Calculated properties

When orthorhombic Mg2H2SiO5 [Imm2] is calculated with DFT (PBEsol), the atomic volume is 11.6 Å^3/atom. We ran AM05 on orthorhombic Ag6ZnSn [Pmm2] (+1.2% biaxial strain in the (100) plane) and found that its D(E) averaged from about 0.2 eV below to about 0.2 eV above EF is 0.320 states/eV per atom. We ran PBE0 on trigonal Ge7Si [P3m1] and found that its calculated minimum vertical band gap is 1.134 eV. We ran PET-OMAD-S (machine-learned potential) on orthorhombic WPtPd [Imm2] (-3.6% biaxial strain in the (001) plane, other dimensions held) and found that its ΔE vs. the undeformed cell is 88.50 meV atom⁻¹ and its mean biaxial stress (tension positive) is -29.67 GPa.